First-principles data

TaW₆ intermetallic, (101̄0) slab, ~10 Å thick ({541} of the parent cubic lattice), outermost W replaced by Nb / HISS / work function 4.32 eV
Hf₄Ru₃Ir intermetallic in I4/mmm, no. 139, (100) slab, 11.4 Å thick film / HSE / work function 4.45 eV
lutetium boride LuB₁₂ in Fm3̄m, no. 225, (001) slab, 3.7 Å thick film / r2SCAN+rVV10 / work function 6.02 eV [measured: LuB12 (phase not stated): work function 4.3 eV (compact sample, effective value at 1900 K, thermionic emission)]
AuCu₅Sn₄ intermetallic in P1, no. 1 / GGA-PBEsol / density of states within about 0.4 eV of the Fermi level 0.318 states/eV per atom
La8Ir3 in R-3, (0001) surface, 12.2 Å film / BLYP (remark: doubtful: it includes the strain energy of another functional's geometry) / surface energy 0.69 J/m²
ZnCd₃S₃Se in Cm, no. 8 / SevenNet-l3i5+D3(BJ) (machine-learned potential) / shear modulus (Hill average) 13.78 GPa / Young's modulus (Hill average) 38.35 GPa / Poisson's ratio (Hill average) 0.391 / longitudinal speed of sound in a polycrystal 3.975 km/s / transverse speed of sound in a polycrystal 1.680 km/s / elastic Debye temperature 194.6 K
lithium strontium arsenide Li₄SrAs₂ in R3̄m, no. 166, (112̄0) slab, 4.4 Å thick film / r²SCAN / surface energy 0.68 J/m²
AlGaB₂P₄ in Cm, no. 8, (010) slab, 8.7 Å thick film / GGA-PBEsol / electron affinity 4.78 eV
1T-VSe₂ / PBEsol+DMFT / largest lasting moment of a d shell in the paramagnet 0.662 μB / largest instantaneous moment of a d shell 1.947 μB
Zr3Ru3Ge2Si in P-62m / r2SCAN+SOC / energy of formation -0.94 eV per atom
niobium tin sulfide NbSn₂S₆ in C2/m, no. 12, ultrathin sheet, layer number N = 1 / HISS / density of states within about 0.2 eV of the Fermi level 0.162 states/eV per atom
Ta₂Fe₃Ga intermetallic in P6₃/mmc, no. 194, (101̄0) slab, 4.2 Å thick film / HSE (remark: doubtful: it includes the strain energy of another functional's geometry) / surface energy 2.53 J/m²